With r²SCAN+rVV10, we obtain for triethylaluminium adsorbed on amorphous Si3N4 with surface densities of 4.3 NH2 and 4.3 NH per nm² (1.16 nm² cell) (remark: one patch of a glass that a learned potential made; the slab has a lower form) a shortest distance from the molecule's Al to the surface's N of 2.02 Å and a net Bader charge of the adsorbed molecule of -0.02 e.
With harmonic transition-state theory on rev-vdW-DF2, we obtain for the reaction Mo(EtCp)* → Mo(cyclo[C(CHCH3)CHCHCHCH])* + H* on Mo(110) (remark: this method missed its lab check on barriers) a log10 of the forward rate constant in s⁻¹ (200 °C) of 11.0, a log10 of the forward rate constant in s⁻¹ (300 °C) of 11.3, a log10 of the forward rate constant in s⁻¹ (400 °C) of 11.5 and a log10 of the backward rate constant in s⁻¹ (300 °C, per site at unit coverages) of 5.2.
With r²SCAN on r²SCAN+rVV10 geometries, we obtain for a surface Ru atom (bonded to 9 Ru, and to 2 C and Ru of the adsorbate; 0.1 Å above the adsorbate-free surface's top heavy atom) beside intact adsorbed (benzene)(1,3-cyclohexadiene)ruthenium on clean Ru(0001) (coverage 0.99 per nm²) (remark: partly dissociated, with a bond stretched by over 18%; at best metastable, as a reacted form is lower) a Bader charge of Ru (ground state) of 0.07 e and a Bader charge of Ru (with the core hole, counting its charge) of -0.22 e.
With ωB97M-V//ωB97X-D3(BJ), we obtain for gaseous ZrCl4(OMe2) (name: tetrachloro(dimethyl ether)zirconium) a Cl 3p share of the orbital emptied by vertical ionization of 98 % and a root-mean-square radius of the orbital emptied by vertical ionization of 2.2 Å.